{"compound": "C on Si's site near the interface of SiO2 on Si(001) (model 3)", "system": "located in Si, interface 1 at a distance of 3.6 Å", "method": "DFT-HSE06", "remark": "one site in one model; shallow levels aren't counted", "charge state stable for all Fermi levels in the Si band gap [e]": 0.00}